PBEsol predicts that randomly distributed B_C substitutional defects in tantalum carbide (TaC) (Fm-3m, no. 225) (concentration 24% on the carbon sublattice, 12.0 per 100 sites overall) has a root-mean-square displacement of the atoms from their lattice sites of 0.02 Å and a largest principal strain against the perfect crystal at equal volume (in any cell, uncertain by up to 2 points) of 0.1 %.